DFT results

crystal, system, functional, Cl–Ge–Cl interatomic angle [deg]
gaseous GeMe2Cl2⁺, "doublet, cation of: dichlorodimethylgermane", ωB97X-D3(BJ), 113